DFT results

Th5Ag2Bi [I4/mcm] by r²SCAN => atomic volume 29 Å3/atom
BiVO3 [R3c] by r²SCAN => formation enthalpy -1.9 eV atom⁻¹
NdTaO4 [P21/c] by r²SCAN => formation enthalpy -3.5 eV atom⁻¹
Zn2GaTaN4 [Pmn21] by r²SCAN => crystal density 7.43 g/cc, E_coh per atom 4.79 eV atom⁻¹
3R-AgScO2 by the study of doping limits (r²SCAN, against HSE06's band edges) => p-type Fermi-level pinning energy above the valence-band maximum -0.58 eV, n-type Fermi-level limit below EC 1.07 eV
Li11Ti6O18 [P21/m] by r²SCAN+U (remark: the magnetic order is undecided) => max. atomic moment 0.10 μ_B, saturation magnetisation μ_0M_s 0.03 T, magnitude of the spin polarization at the Fermi level 50 %, E(lowest non-FM order) − E(FM) 1 meV per magnetic atom
Ga23Sn2As23 [Pmm2] by r²SCAN => crystal density 5.30 g/cc, E_hull (compound itself excluded from the hull) 33 meV atom⁻¹, E_coh per atom 3.27 eV atom⁻¹
Mn5Al8 [C2/m] by r²SCAN => atomic volume 14 Å3/atom